Crystal	Space group	Method	net spin moment [μB/atom]
Rb₄Pb₃P₄S₁₅	P1, triclinic	DFT (PBEsol)	0.00
Hf₂ZrFe₅	R3̄m, rhombohedral	r2SCAN meta-GGA	1.14
PdSeO₃	P2₁/m, monoclinic	DFT (PBE)	0.00
Ba₂MgCdGe₂	Pmc2₁, orthorhombic	DFT (PBE)	0.00